First-principles data

Compound, Theory, Remark, Result
I4/mmm Cs2HgO2(001) on C2/m HgCdO2(11-1), r2SCAN+rVV10, -, interfacial work of separation 0.311 J/m²; shortest film–substrate distance 3.15 Å; interface dipole barrier -1.78 eV
hexagonal MoS2(0001) on cubic CeO2(111), r2SCAN+rVV10, -, interfacial work of separation 0.357 J/m²; shortest film–substrate distance 2.95 Å; interface dipole barrier 0.0631 eV
orthorhombic Zn2SnO4(100) [spinel (110)] on cubic Ar(110), r2SCAN+rVV10, -, interfacial work of separation 0.194 J/m²; shortest film–substrate distance 2.69 Å; interface dipole barrier 0.637 eV
Cmcm La3TaO7(001) on F-43m InSb(110), r2SCAN+rVV10, -, interfacial work of separation 0.573 J/m²; shortest film–substrate distance 2.09 Å; interface dipole barrier -0.156 eV
"hexagonal Be(10-11) on hexagonal HfB2(10-11), coincidence cell 4", r2SCAN+rVV10, -, interfacial work of separation 3.24 J/m²; shortest film–substrate distance 1.95 Å; contact potential difference (CPD) 0.807 eV
hexagonal TaSi2(0001) on hexagonal MoS2(0001), r2SCAN+rVV10, this method failed a lab check: work of separation, interfacial work of separation 0.803 J/m²
"Fm-3m Au(111) on Fm-3m Cu(100), fit 3", r2SCAN+rVV10, -, interfacial work of separation 3.06 J/m²; shortest film–substrate distance 2.58 Å; contact potential difference (CPD) 0.602 eV
tetragonal SnF4(001) on orthorhombic SrHfO3(010), r2SCAN+rVV10, -, interfacial work of separation 0.673 J/m²; shortest film–substrate distance 2.27 Å; interface dipole barrier 1.41 eV